Simulation summary

1. B4N2PSb [No. 8], -3% (100) biaxial strain: rev-vdW-DF2 density of states within about 0.2 eV of the Fermi level 0.100 states/eV per atom, mean in-plane stress, positive in tension -12.07 GPa
2. Al2Mn [No. 123]: LDA net magnetic moment 0.0 μB per atom
3. CdNa2Br4 [No. 65], uniaxial [001] strain of -2.25%, laterally clamped: r²SCAN (remark: doubtful) hole mass (harmonic mean over directions) 1.666 m_e
4. Al7P4Sb3 [No. 146], (11-20) plane strained biaxially by -3%, remaining dimensions unchanged: HSE mean distance to the nearest neighbour 2.387 Å, shortest distance from Sb to its first shell of neighbours 2.573 Å, longest distance from Sb to its first shell of neighbours 2.613 Å
5. Al12NiCo3Ta8 [No. 166], pressure: 5 GPa: r²SCAN calculated band gap 0.0 eV
6. MgPt4Sc5 [No. 123]: GGA-PBEsol density of states within about 0.2 eV of the Fermi level 0.664 states/eV per atom
7. C14H14N4O4 [No. 2], -1.5% (001) biaxial strain: HSE06+D3(BJ) (remark: doubtful) mean electron effective mass 3.55 electron masses
8. IrGe2 [No. 12]: MACE-MPA-0 (machine-learned potential) formation energy -0.2 eV per atom
9. AuAgSr4O6 [No. 63], pressure: 20 GPa: PET-OMAD-S (machine-learned potential) volume 13 Å³ per atom
10. Mn2CaP2 [No. 139], -1% (001) biaxial strain: PBEsol+DMFT largest lasting moment of a d shell in the paramagnet 1.048 μB, largest instantaneous moment of a d shell 2.128 μB, mass enhancement of the quasiparticles 2.459
11. La3PdNi2 [P4/mmm]: GGA-PBEsol bulk modulus 74 GPa
12. C15 Al2U, uniaxial [001] strain of +3%, laterally clamped: r²SCAN net magnetic moment 1.0 μB per atom